DFT results

ordered Ga0.8Al0.2Sb in #160, Sb_Al defect
functional: DD-RSH-CAM
remark: further charges may be stable
trap level E_t − E_v (2+/+): 0.31 eV
trap depth E_c − E_t (2+/+): 0.77 eV
trap level E_t − E_v (+/0): 0.75 eV
trap depth E_c − E_t (+/0): 0.33 eV

CuAu-I ordered InGaAs2 in P-4m2, Fe on Ga's site
functional: HSE06
trap level E_t − E_v (0/-): 0.27 eV
trap depth E_c − E_t (0/-): 0.44 eV

ZrO2 (zirconium dioxide) in #29, Ru_Zr defect
functional: HSE06
remark: further charges may be stable
trap level E_t − E_v (3+/2+): 0.13 eV
trap depth E_c − E_t (3+/2+): 5.38 eV
trap level E_t − E_v (2+/+): 0.54 eV
trap depth E_c − E_t (2+/+): 4.97 eV
trap level E_t − E_v (+/0): 1.88 eV
trap depth E_c − E_t (+/0): 3.62 eV

hafnon (hafnium orthosilicate), La_Hf–Al_Si
functional: HSE06
remark: Al_Si–La_Hf can rearrange into a lower defect
trap level E_t − E_v (0/-): 0.67 eV
trap depth E_c − E_t (0/-): 6.57 eV